CsCl-type AuMg was studied in PBEsol + SOC, where its temperature coefficient of resistance (TCR) at 300 K equals 0.34 % per K, its resistivity ρ at T = 77 K equals 1.6 μΩ·cm, its resistivity of a 8 nm nanowire along the most favorable of the three axes at 300 K equals 16 μΩ·cm, its 300 K current-weighted mean free path of conduction electrons equals 14 nm, its Drude momentum relaxation time at 300 K equals 9.5 fs and its electronic part of the thermal conductivity at 300 K derived from the electrical resistivity via the W–F law equals 100 W/mK.